Simulation summary

low-density amorphous InGaZnO4 (5.53 g/cm³), In atom (bonded to 6 O at 2.06 to 2.30 Å), defect-free, quenched sample 8 / LAK on r2SCAN geometries (remark: such values missed their lab check, which had only other elements; a learned potential made the glass) / C_Q (e²qQ/h) of ¹¹⁵In -204 MHz